Relaxed structures from a DFT study of Sn on Pt's site at the 1/2⟨110⟩ 60° dislocation in Pt (Fm-3m)

They can include metastable forms and reference structures, such as a clean host or a free molecule. Learned potentials proposed many of the starting structures, and made any amorphous part.

The defect in the dipole's cell (Pt629Sn), relaxed in PBEsol with the first 429 atoms held:
630
Lattice="42.2779 0 -0.6929 1.1936 27.1104 0.6847 0 0 8.3149" pbc="T T T"
Pt 24.826 0.915 -0.37
Pt 19.886 1.14 -0.294
Pt 26.504 3.087 -0.287
Pt 14.929 1.365 -0.198
Pt 28.166 5.28 -0.194
Pt 23.306 5.441 -0.23
Pt 25.012 7.633 -0.173
Pt 39.349 7.726 -0.17
Pt 31.406 2.979 -0.138
Pt 41.211 3.319 -0.053
Pt 33.006 5.25 -0.098
Pt 37.839 5.403 -0.083
Pt 29.799 7.508 -0.136
Pt 34.577 7.553 -0.115
Pt 26.667 9.852 -0.117
Pt 36.293 3.096 -0.031
Pt 23.578 12.271 -0.046
Pt 20.491 14.74 0.061
Pt 22.11 16.962 0.119
Pt 6.497 8.136 0.16
Pt 23.827 19.183 0.162
Pt 19.104 19.406 0.208
Pt 20.867 21.591 0.25
Pt 3.283 10.302 0.276
Pt 22.611 23.738 0.27
Pt 24.325 25.874 0.278
Pt 1.832 7.935 0.397
Pt 19.376 26.111 0.375
Pt 3.902 3.552 0.641
Pt 0.425 5.613 0.55
Pt 2.385 1.282 0.67
Pt 5.384 5.79 0.67
Pt 7.409 1.505 0.841
Pt 27.291 0.828 1.023
Pt 22.359 1.022 1.047
Pt 17.409 1.259 1.143
Pt 24.053 3.176 1.091
Pt 12.444 1.446 1.191
Pt 28.954 3.017 1.151
Pt 19.124 3.394 1.151
Pt 9.064 3.68 1.159
Pt 30.59 5.237 1.244
Pt 25.738 5.352 1.16
Pt 20.866 5.542 1.173
Pt 15.929 5.752 1.247
Pt 27.405 7.556 1.227
Pt 22.625 7.728 1.214
Pt 41.734 7.829 1.162
Pt 33.849 3.011 1.324
Pt 14.135 3.605 1.255
Pt 35.419 5.313 1.308
Pt 40.266 5.507 1.277
Pt 10.762 5.854 1.346
Pt 32.19 7.507 1.269
Pt 36.963 7.631 1.253
Pt 17.899 7.949 1.26
Pt 13.284 8.148 1.343
Pt 29.034 9.793 1.27
Pt 24.306 9.941 1.27
Pt 19.616 10.17 1.302
Pt 25.925 12.167 1.324
Pt 42.171 1.156 1.377
Pt 38.747 3.204 1.353
Pt 8.763 8.133 1.436
Pt 14.958 10.408 1.369
Pt 21.236 12.392 1.36
Pt 16.558 12.638 1.411
Pt 22.828 14.614 1.423
Pt 2.049 26.11 1.411
Pt 7.009 26.345 1.436
Pt 10.299 10.499 1.458
Pt 11.866 12.784 1.473
Pt 18.149 14.861 1.467
Pt 13.451 15.044 1.499
Pt 8.742 15.061 1.545
Pt 19.773 17.083 1.526
Pt 15.062 17.283 1.539
Pt 10.327 17.362 1.539
Pt 7.154 19.589 1.536
Pt 3.893 21.74 1.505
Pt 8.726 21.892 1.52
Pt 5.439 24.047 1.453
Pt 5.625 10.413 1.583
Pt 7.17 12.741 1.56
Pt 4.032 14.919 1.631
Pt 5.595 17.263 1.58
Pt 21.477 19.298 1.577
Pt 16.719 19.502 1.596
Pt 11.931 19.631 1.558
Pt 23.322 21.483 1.603
Pt 13.566 21.857 1.617
Pt 25.098 23.625 1.606
Pt 10.327 24.161 1.561
Pt 4.186 8.041 1.68
Pt 0.937 10.184 1.742
Pt 2.468 12.557 1.679
Pt 18.426 21.693 1.653
Pt 20.14 23.853 1.695
Pt 15.229 24.049 1.711
Pt 21.849 25.993 1.715
Pt 11.971 26.372 1.709
Pt 16.908 26.219 1.792
Pt 2.878 5.714 1.933
Pt 1.406 3.435 2.005
Pt 4.893 1.414 2.082
Pt 6.46 3.672 2.175
Pt 24.826 0.915 2.402
Pt 19.886 1.14 2.478
Pt 9.943 1.492 2.474
Pt 26.504 3.087 2.484
Pt 21.594 3.28 2.498
Pt 23.306 5.441 2.541
Pt 14.929 1.365 2.573
Pt 31.406 2.979 2.634
Pt 16.637 3.508 2.587
Pt 28.166 5.28 2.577
Pt 18.411 5.65 2.59
Pt 8.079 5.824 2.644
Pt 29.799 7.508 2.636
Pt 25.012 7.633 2.599
Pt 39.349 7.726 2.602
Pt 20.252 7.835 2.617
Pt 36.293 3.096 2.741
Pt 41.211 3.319 2.719
Pt 11.615 3.668 2.662
Pt 33.006 5.25 2.674
Pt 37.839 5.403 2.688
Pt 13.394 5.828 2.683
Pt 34.577 7.553 2.657
Pt 15.576 8.061 2.684
Pt 26.667 9.852 2.654
Pt 21.955 10.049 2.667
Pt 17.285 10.295 2.717
Pt 23.578 12.271 2.726
Pt 11.017 8.177 2.773
Pt 12.629 10.482 2.798
Pt 18.898 12.518 2.77
Pt 14.214 12.732 2.826
Pt 20.491 14.74 2.833
Pt 2.986 23.939 2.84
Pt 4.534 26.236 2.789
Pt 6.497 8.136 2.932
Pt 7.97 10.47 2.898
Pt 9.519 12.784 2.899
Pt 15.803 14.967 2.87
Pt 11.096 15.078 2.904
Pt 22.11 16.962 2.891
Pt 17.423 17.193 2.923
Pt 7.96 17.331 2.938
Pt 12.695 17.344 2.923
Pt 23.827 19.183 2.934
Pt 4.767 19.512 2.939
Pt 9.541 19.634 2.925
Pt 6.312 21.83 2.886
Pt 11.142 21.902 2.95
Pt 7.883 24.131 2.87
Pt 9.486 26.403 2.935
Pt 3.283 10.302 3.048
Pt 4.817 12.664 3.001
Pt 6.387 15.004 2.968
Pt 19.104 19.406 2.98
Pt 14.325 19.58 2.967
Pt 20.867 21.591 3.021
Pt 15.994 21.783 3.035
Pt 22.611 23.738 3.042
Pt 12.779 24.121 3.044
Pt 24.325 25.874 3.05
Pt 17.681 23.958 3.103
Pt 19.376 26.111 3.147
Pt 1.832 7.935 3.169
Pt 14.443 26.308 3.173
Pt 0.425 5.613 3.322
Pt 2.385 1.282 3.441
Pt 3.902 3.552 3.412
Pt 5.385 5.79 3.442
Pt 7.409 1.505 3.613
Pt 27.291 0.828 3.794
Pt 22.359 1.022 3.818
Pt 17.409 1.259 3.915
Pt 28.954 3.017 3.923
Pt 24.053 3.176 3.863
Pt 19.124 3.394 3.923
Pt 9.064 3.68 3.931
Pt 25.738 5.352 3.931
Pt 20.866 5.543 3.944
Pt 41.734 7.829 3.933
Pt 12.444 1.446 3.963
Pt 14.135 3.605 4.027
Pt 30.59 5.237 4.016
Pt 40.266 5.507 4.048
Pt 15.929 5.752 4.018
Pt 32.19 7.507 4.04
Pt 27.405 7.556 3.998
Pt 36.963 7.631 4.025
Pt 22.625 7.728 3.986
Pt 17.9 7.949 4.032
Pt 29.034 9.793 4.042
Pt 24.306 9.941 4.042
Pt 42.171 1.156 4.149
Pt 33.849 3.011 4.096
Pt 38.747 3.204 4.125
Pt 35.419 5.313 4.079
Pt 10.763 5.854 4.118
Pt 13.284 8.148 4.114
Pt 19.616 10.17 4.074
Pt 14.958 10.408 4.14
Pt 25.925 12.167 4.095
Pt 21.236 12.392 4.132
Pt 8.763 8.133 4.208
Pt 10.299 10.499 4.23
Pt 16.558 12.638 4.183
Pt 11.866 12.784 4.245
Pt 22.828 14.614 4.195
Pt 18.149 14.861 4.239
Pt 5.439 24.047 4.225
Pt 2.049 26.11 4.182
Pt 7.009 26.345 4.208
Pt 7.17 12.741 4.331
Pt 13.451 15.044 4.271
Pt 8.742 15.061 4.316
Pt 19.773 17.083 4.298
Pt 15.062 17.283 4.311
Pt 10.327 17.362 4.311
Pt 21.477 19.298 4.349
Pt 7.153 19.589 4.308
Pt 11.931 19.631 4.33
Pt 3.893 21.74 4.277
Pt 8.726 21.892 4.292
Pt 10.327 24.161 4.332
Pt 5.625 10.413 4.355
Pt 2.468 12.557 4.45
Pt 4.032 14.919 4.403
Pt 5.595 17.263 4.352
Pt 16.719 19.502 4.367
Pt 23.322 21.483 4.375
Pt 18.426 21.693 4.425
Pt 13.566 21.857 4.389
Pt 25.097 23.625 4.377
Pt 4.186 8.041 4.452
Pt 0.937 10.184 4.514
Pt 20.14 23.853 4.467
Pt 15.229 24.049 4.482
Pt 21.849 25.992 4.487
Pt 11.971 26.372 4.48
Pt 16.908 26.219 4.564
Pt 2.878 5.714 4.705
Pt 1.406 3.435 4.777
Pt 4.894 1.414 4.854
Pt 6.46 3.672 4.947
Pt 24.826 0.915 5.174
Pt 19.886 1.14 5.25
Pt 9.943 1.492 5.246
Pt 14.929 1.365 5.345
Pt 26.504 3.087 5.256
Pt 21.594 3.28 5.27
Pt 28.166 5.28 5.349
Pt 23.306 5.441 5.313
Pt 31.406 2.979 5.406
Pt 16.638 3.508 5.359
Pt 11.615 3.668 5.433
Pt 33.006 5.25 5.445
Pt 18.412 5.65 5.362
Pt 8.079 5.824 5.416
Pt 29.799 7.508 5.408
Pt 25.012 7.633 5.37
Pt 34.577 7.553 5.428
Pt 39.349 7.726 5.373
Pt 20.252 7.835 5.389
Pt 26.667 9.852 5.426
Pt 21.955 10.049 5.439
Pt 36.293 3.096 5.513
Pt 41.211 3.319 5.491
Pt 37.839 5.403 5.46
Pt 13.394 5.828 5.455
Pt 15.576 8.061 5.456
Pt 11.017 8.177 5.545
Pt 17.285 10.295 5.489
Pt 23.578 12.271 5.498
Pt 18.898 12.518 5.542
Pt 12.629 10.482 5.569
Pt 14.214 12.732 5.597
Pt 20.491 14.74 5.604
Pt 15.803 14.967 5.641
Pt 2.986 23.939 5.612
Pt 7.883 24.131 5.642
Pt 4.534 26.236 5.56
Pt 6.497 8.136 5.703
Pt 7.97 10.47 5.67
Pt 9.519 12.784 5.67
Pt 6.387 15.004 5.739
Pt 11.096 15.078 5.675
Pt 22.11 16.962 5.663
Pt 17.423 17.193 5.695
Pt 7.96 17.331 5.71
Pt 12.695 17.344 5.695
Pt 23.827 19.183 5.705
Pt 4.767 19.512 5.711
Pt 9.541 19.634 5.697
Pt 14.325 19.58 5.739
Pt 6.312 21.83 5.658
Pt 11.142 21.902 5.722
Pt 9.486 26.403 5.706
Pt 3.283 10.302 5.819
Pt 4.817 12.664 5.772
Pt 19.104 19.406 5.751
Pt 20.867 21.591 5.793
Pt 15.994 21.783 5.807
Pt 22.61 23.738 5.813
Pt 12.779 24.121 5.815
Pt 24.325 25.874 5.822
Pt 1.832 7.935 5.94
Pt 17.68 23.958 5.875
Pt 19.376 26.111 5.919
Pt 14.443 26.308 5.944
Pt 0.425 5.613 6.093
Pt 2.385 1.282 6.213
Pt 3.902 3.552 6.184
Pt 5.385 5.79 6.213
Pt 7.409 1.505 6.384
Pt 27.291 0.828 6.566
Pt 22.359 1.022 6.59
Pt 24.053 3.176 6.634
Pt 17.409 1.259 6.687
Pt 12.444 1.446 6.735
Pt 28.954 3.017 6.695
Pt 19.124 3.394 6.695
Pt 9.064 3.68 6.702
Pt 25.738 5.352 6.703
Pt 20.866 5.543 6.716
Pt 41.734 7.829 6.705
Pt 14.135 3.605 6.798
Pt 30.59 5.237 6.788
Pt 40.266 5.507 6.82
Pt 15.929 5.752 6.79
Pt 32.19 7.507 6.812
Pt 27.405 7.556 6.77
Pt 36.963 7.631 6.797
Pt 22.625 7.728 6.758
Pt 17.9 7.949 6.803
Pt 29.034 9.793 6.814
Pt 24.306 9.941 6.814
Pt 19.616 10.17 6.846
Pt 42.171 1.156 6.921
Pt 33.849 3.011 6.867
Pt 38.747 3.204 6.897
Pt 35.419 5.313 6.851
Pt 10.762 5.854 6.889
Pt 13.284 8.148 6.886
Pt 14.958 10.408 6.912
Pt 25.925 12.167 6.867
Pt 21.236 12.392 6.904
Pt 8.763 8.133 6.98
Pt 10.299 10.499 7.002
Pt 16.558 12.638 6.954
Pt 11.866 12.784 7.017
Pt 22.828 14.614 6.966
Pt 18.149 14.861 7.011
Pt 13.451 15.044 7.042
Pt 3.893 21.74 7.048
Pt 5.439 24.047 6.996
Pt 2.049 26.11 6.954
Pt 7.009 26.345 6.979
Pt 5.625 10.413 7.126
Pt 7.17 12.741 7.103
Pt 8.742 15.061 7.088
Pt 19.773 17.083 7.07
Pt 5.595 17.263 7.123
Pt 15.062 17.283 7.083
Pt 10.327 17.362 7.083
Pt 21.477 19.298 7.12
Pt 16.719 19.502 7.139
Pt 7.153 19.589 7.08
Pt 11.931 19.631 7.101
Pt 23.322 21.483 7.147
Pt 8.726 21.892 7.063
Pt 25.097 23.625 7.149
Pt 10.327 24.161 7.104
Pt 4.186 8.041 7.224
Pt 2.468 12.557 7.222
Pt 4.032 14.919 7.174
Pt 18.426 21.693 7.196
Pt 13.566 21.857 7.16
Pt 20.14 23.853 7.239
Pt 0.937 10.184 7.286
Pt 15.229 24.049 7.254
Pt 21.849 25.992 7.259
Pt 16.908 26.219 7.336
Pt 11.971 26.372 7.252
Pt 1.406 3.435 7.549
Pt 2.878 5.714 7.477
Pt 4.893 1.414 7.625
Pt 6.46 3.672 7.718
Pt 9.943 1.492 8.018
Pt 21.594 3.28 8.042
Pt 16.637 3.508 8.131
Pt 18.411 5.65 8.134
Pt 11.615 3.668 8.205
Pt 8.079 5.824 8.187
Pt 13.393 5.828 8.227
Pt 20.252 7.835 8.16
Pt 15.576 8.061 8.227
Pt 21.955 10.049 8.211
Pt 11.017 8.177 8.317
Pt 17.285 10.295 8.261
Pt 12.629 10.482 8.341
Pt 18.898 12.518 8.314
Pt 4.533 26.236 8.332
Pt 7.97 10.47 8.442
Pt 14.214 12.732 8.369
Pt 9.519 12.784 8.442
Pt 15.803 14.967 8.413
Pt 11.096 15.078 8.447
Pt 6.312 21.83 8.429
Pt 2.986 23.939 8.384
Pt 7.883 24.131 8.414
Pt 4.817 12.664 8.544
Pt 6.387 15.004 8.511
Pt 17.423 17.193 8.467
Pt 7.96 17.331 8.482
Pt 12.695 17.344 8.467
Pt 4.767 19.512 8.483
Pt 9.541 19.634 8.468
Pt 14.325 19.58 8.511
Pt 11.142 21.902 8.493
Pt 9.485 26.403 8.478
Pt 15.994 21.783 8.578
Pt 17.68 23.958 8.647
Pt 12.779 24.121 8.587
Pt 14.443 26.308 8.716
Pt 29.761 0.77 -0.288
Pt 40.861 10.073 -0.265
Pt 42.399 12.442 -0.336
Pt 39.261 14.585 -0.262
Pt 36.134 9.878 -0.16
Pt 37.698 12.22 -0.214
Pt 31.402 9.776 -0.117
Pt 28.276 12.092 -0.077
Pt 32.986 12.079 -0.123
Pt 29.861 14.352 -0.051
Pt 34.559 14.403 -0.14
Pt 34.725 0.798 -0.017
Pt 39.685 1.034 0.01
Pt 25.168 14.495 0.01
Pt 31.426 16.64 -0.032
Pt 32.932 19.017 0.03
Pt 26.765 16.725 0.054
Pt 28.427 18.988 0.088
Pt 30.953 21.284 0.099
Pt 25.806 21.383 0.179
Pt 27.6 23.532 0.176
Pt 29.289 25.693 0.238
Pt 32.66 23.479 0.273
Pt 34.322 25.643 0.575
Pt 36.345 21.363 0.737
Pt 39.349 25.863 0.745
Pt 37.832 23.594 0.767
Pt 42.798 23.824 0.777
Pt 41.307 21.531 0.86
Pt 39.915 19.204 1.016
Pt 40.051 12.326 1.112
Pt 41.608 14.701 1.058
Pt 38.45 16.836 1.137
Pt 38.5 9.964 1.179
Pt 35.342 12.134 1.224
Pt 36.917 14.456 1.194
Pt 32.248 0.743 1.257
Pt 33.768 9.811 1.255
Pt 30.632 12.061 1.289
Pt 32.209 14.358 1.294
Pt 33.755 16.672 1.3
Pt 35.231 19.002 1.266
Pt 37.201 0.909 1.402
Pt 27.514 14.402 1.367
Pt 29.092 16.653 1.399
Pt 24.438 16.836 1.476
Pt 30.672 18.962 1.455
Pt 26.143 19.071 1.515
Pt 28.352 21.31 1.521
Pt 33.664 21.319 1.548
Pt 30.12 23.475 1.549
Pt 2.385 19.419 1.586
Pt 26.804 25.77 1.625
Pt 0.874 17.069 1.678
Pt 31.788 25.659 1.72
Pt 35.274 23.479 2.005
Pt 36.843 25.732 2.104
Pt 41.839 25.987 2.12
Pt 38.851 21.424 2.242
Pt 40.323 23.706 2.178
Pt 42.291 19.315 2.328
Pt 42.398 12.441 2.436
Pt 40.799 16.955 2.441
Pt 29.759 0.773 2.482
Pt 40.861 10.072 2.507
Pt 39.264 14.578 2.509
Pt 37.549 19.093 2.5
Pt 36.132 9.873 2.613
Pt 32.986 12.082 2.648
Pt 37.702 12.199 2.56
Pt 34.56 14.398 2.632
Pt 36.109 16.715 2.605
Pt 31.402 9.779 2.654
Pt 28.278 12.092 2.694
Pt 29.862 14.353 2.72
Pt 31.422 16.641 2.74
Pt 34.726 0.799 2.755
Pt 39.685 1.034 2.781
Pt 25.168 14.494 2.782
Pt 26.763 16.723 2.827
Pt 32.954 19.009 2.769
Pt 28.418 18.989 2.868
Pt 31.005 21.292 2.867
Pt 25.812 21.383 2.95
Pt 1.468 21.64 2.91
Pt 27.603 23.532 2.948
Pt 3.232 17.173 3.008
Pt 32.677 23.476 3.033
Pt 29.288 25.694 3.009
Pt 1.679 14.814 3.075
Pt 34.327 25.645 3.345
Pt 36.341 21.346 3.498
Pt 37.83 23.59 3.54
Pt 42.799 23.825 3.548
Pt 39.35 25.862 3.517
Pt 41.311 21.532 3.63
Pt 41.609 14.701 3.83
Pt 39.92 19.207 3.772
Pt 40.051 12.325 3.886
Pt 38.451 16.834 3.907
Pt 32.25 0.742 4.028
Pt 33.768 9.811 4.027
Pt 38.5 9.963 3.955
Pt 35.342 12.134 3.996
Pt 36.917 14.456 3.954
Pt 35.23 18.994 4.03
Pt 30.632 12.06 4.061
Pt 27.513 14.402 4.139
Pt 32.21 14.358 4.067
Pt 33.754 16.673 4.066
Pt 37.201 0.91 4.173
Pt 29.093 16.653 4.172
Pt 24.439 16.836 4.248
Pt 30.69 18.963 4.202
Pt 26.143 19.071 4.287
Pt 28.353 21.313 4.294
Pt 33.65 21.321 4.314
Pt 30.124 23.478 4.315
Pt 2.385 19.418 4.359
Pt 26.804 25.771 4.396
Pt 0.873 17.069 4.451
Pt 31.787 25.665 4.486
Pt 35.274 23.477 4.775
Pt 40.327 23.71 4.949
Pt 36.846 25.732 4.876
Pt 41.844 25.989 4.891
Pt 38.855 21.431 5.011
Pt 42.282 19.316 5.102
Pt 42.399 12.442 5.208
Pt 40.796 16.96 5.213
Pt 37.565 19.105 5.249
Pt 29.761 0.772 5.255
Pt 40.861 10.073 5.279
Pt 37.698 12.218 5.333
Pt 39.261 14.583 5.28
Pt 31.402 9.776 5.425
Pt 36.134 9.877 5.385
Pt 32.986 12.079 5.419
Pt 34.56 14.401 5.403
Pt 36.106 16.729 5.372
Pt 34.727 0.798 5.527
Pt 28.276 12.091 5.466
Pt 29.86 14.35 5.491
Pt 31.426 16.638 5.512
Pt 39.687 1.035 5.553
Pt 25.169 14.495 5.553
Pt 26.766 16.725 5.598
Pt 28.43 18.989 5.636
Pt 32.958 19.01 5.55
Pt 30.96 21.286 5.636
Pt 25.806 21.383 5.721
Pt 1.467 21.638 5.683
Pt 27.601 23.533 5.718
Pt 1.679 14.814 5.846
Pt 3.232 17.173 5.78
Pt 32.666 23.489 5.793
Pt 29.289 25.694 5.78
Pt 34.328 25.644 6.117
Pt 36.318 21.371 6.259
Pt 37.846 23.606 6.316
Pt 42.8 23.825 6.32
Pt 39.36 25.872 6.288
Pt 41.307 21.532 6.402
Pt 41.607 14.703 6.602
Pt 39.904 19.211 6.552
Pt 38.499 9.968 6.725
Pt 40.051 12.328 6.657
Pt 36.912 14.48 6.73
Pt 38.452 16.84 6.678
Pt 32.249 0.741 6.8
Pt 33.768 9.81 6.798
Pt 30.628 12.054 6.833
Pt 35.341 12.139 6.768
Pt 32.202 14.341 6.837
Pt 33.753 16.666 6.841
Sn 35.231 19.042 6.824
Pt 37.2 0.908 6.946
Pt 27.513 14.402 6.911
Pt 29.096 16.653 6.943
Pt 24.44 16.836 7.019
Pt 30.696 18.958 6.979
Pt 26.143 19.072 7.058
Pt 2.383 19.418 7.13
Pt 28.335 21.311 7.064
Pt 33.533 21.333 7.087
Pt 30.118 23.477 7.088
Pt 0.872 17.07 7.223
Pt 26.804 25.77 7.168
Pt 31.787 25.659 7.261
Pt 35.255 23.471 7.551
Pt 36.838 25.729 7.648
Pt 40.329 23.711 7.722
Pt 41.843 25.989 7.664
Pt 38.852 21.433 7.783
Pt 42.28 19.317 7.871
Pt 40.797 16.96 7.985
Pt 37.552 19.103 8.037
Pt 36.108 16.725 8.152
Pt 1.465 21.639 8.454
Pt 1.679 14.814 8.618
Pt 3.232 17.173 8.551
